Cu (space group Fm-3m), triangular Cu_6 island on the (111) face, enclosed by triangular-microfacet (B) steps, one atom high on bulk lattice sites, without reconstruction, 6×6 slab supercell / GGA-PBEsol / energy gain upon relaxation: 0.18 eV / mean intra-island bond length: 2.451 angstrom / average elevation Δz above the pristine terrace: 1.93 angstrom